First-principles data

Ca2CoPt4Ge3 (#115) | DFT (r2SCAN) | absolute local spin moment on Co including SOC: 2.07 Bohr magnetons | net spin moment with SOC: 0.00 μB per formula unit
Ba2Cu3AmO6 (#123) | r²SCAN+U | absolute local spin moment on Am including SOC: 5.19 Bohr magnetons
K4Sc3PaTe8 (#166) | r²SCAN+rVV10 | absolute local spin moment on Pa including SOC: 1.12 Bohr magnetons | net spin moment with SOC: 0.08 μB per formula unit
Na2CrPuSe4 (#10) | DFT (r2SCAN) | absolute local spin moment on Cr including SOC: 3.20 Bohr magnetons | absolute local spin moment on Pu including SOC: 4.53 Bohr magnetons | net spin moment with SOC: 7.85 μB per formula unit
Tl2MoF5 (C2/c) | r²SCAN+U | absolute local spin moment on Mo including SOC: 1.73 Bohr magnetons
Na3SrEu2Sb3 (#38) | r²SCAN+rVV10 | absolute local spin moment on Eu including SOC: 6.91 Bohr magnetons | net spin moment with SOC: 13.95 μB per formula unit
BaMgWF7 (P21/c) | r²SCAN+U | absolute local spin moment on W including SOC: 1.45 Bohr magnetons
Ni3PtO (#221) | DFT (r2SCAN) | absolute local spin moment on Pt including SOC: 0.18 Bohr magnetons | net spin moment with SOC: 1.23 μB per formula unit
Rb3UNp2S6 (#12) | r²SCAN+rVV10 | absolute local spin moment on U including SOC: 2.38 Bohr magnetons | absolute local spin moment on Np including SOC: 3.54 Bohr magnetons | net spin moment with SOC: 10.64 μB per formula unit
Mn2Ga2Sn (#12) | DFT (r2SCAN) | absolute local spin moment on Mn including SOC: 3.36 Bohr magnetons
MnPt8Al2 (#12) | DFT (r2SCAN) | absolute local spin moment on Mn including SOC: 4.02 Bohr magnetons
Cu2FeGeTe4 (#121) | r²SCAN+rVV10 | absolute local spin moment on Fe including SOC: 3.23 Bohr magnetons
TlCrSnBr6 (#149) | r²SCAN+U+rVV10 | absolute local spin moment on Cr including SOC: 2.91 Bohr magnetons
UAm3O7 (Cmcm) | r²SCAN+U | absolute local spin moment on U including SOC: 0.90 Bohr magnetons | net spin moment with SOC: 18.44 μB per formula unit
BiMn2OsO8 (#65) | r²SCAN+U | absolute local spin moment on Mn including SOC: 3.50 Bohr magnetons | absolute local spin moment on Os including SOC: 0.30 Bohr magnetons
Bi2NiAlO6 (#146) | r²SCAN+U | absolute local spin moment on Ni including SOC: 1.70 Bohr magnetons